DFT results

CuAgIn2S3Te (space group Cm) by MACE-MPA-0+D3(BJ) (machine-learned potential) -> G_Hill 14.27 GPa, polycrystalline Young's modulus (Hill) 39.46 GPa, polycrystalline Poisson's ratio ν (Hill average) 0.382, isotropic aggregate VP 3.770 km s⁻¹, polycrystalline transverse sound velocity 1.645 km s⁻¹, ΘD (elastic) 190.2 K
Hf8NiCo3 (space group #123), +0.75% equibiaxial strain in (001) by r²SCAN -> average volume per atom 18 Å3/atom